[SevenNet-0 (machine-learned potential)] KLaZrNbO₆ in F-43m, no. 216: atomic volume = 14.1 A^3/atom
[LDA] La₂MoSbSe₂ in P-4m2, no. 115: atomic volume = 25.1 A^3/atom
[PBE] ordered Ti₂In₀.₅Al₀.₅N in P-6m2, no. 187: atomic volume = 13.9 A^3/atom
[PBE+D3] NaLaAsI in P4/mmm, no. 123: atomic volume = 30.5 A^3/atom